Calculated properties

With r2SCAN, we obtain for Y5Sc3As7P in R3m a bulk modulus of 85 GPa.

With rVV10, we obtain for NbPdTe2 (niobium palladium telluride) in P21/c a bulk modulus of 43 GPa.

With PBEsol, we obtain for K2AgSb (potassium silver antimonide) in Cmcm a bulk modulus of 20 GPa.

With PBEsol, we obtain for Ba4O3 (barium oxide) in P-43m a bulk modulus of 35 GPa.

With PBEsol, we obtain for Sc3BiS6 (scandium bismuth sulfide) in P21/m a bulk modulus of 80 GPa.

Calculations on Rb2TeSe2 in Cmc21 with PBEsol yield a bulk modulus of 19 GPa.

Calculations on the Ba-Cu-Ga compound BaCuGa2 in Cmcm with r2SCAN yield a bulk modulus of 52 GPa.

Calculations on B12SbP in R3m with PBEsol yield a bulk modulus of 184 GPa.

Calculations on MgLaCuZn in F-43m with PBEsol yield a bulk modulus of 63 GPa.

Calculations on Zn3CdSSeTe2 in Amm2 with SevenNet-l3i5 (machine-learned potential) yield a bulk modulus of 50 GPa.

With MACE-MPA-0 (machine-learned potential), we obtain for the Y-Co-Ir-Rh compound Y2Co2IrRh in C2/m (remark: not the ground state) a bulk modulus of 128 GPa.

With PBEsol, we obtain for Th2NBiO in I-4m2 a bulk modulus of 101 GPa.

With PET-OMat-S (machine-learned potential), we obtain for Y2FeIrGa4 in Amm2 (remark: not the ground state) a bulk modulus of 92 GPa.

With PET-OMAD-S (machine-learned potential), we obtain for K4PdAs2 (potassium palladium arsenide) in R-3m a bulk modulus of 17 GPa.

With PBEsol, we obtain for HfTiSi in P-62m a bulk modulus of 153 GPa.

With PET-MAD-S 1.6+D3(BJ) (machine-learned potential), we obtain for Ga8P6AsSb in Amm2 a bulk modulus of 74 GPa.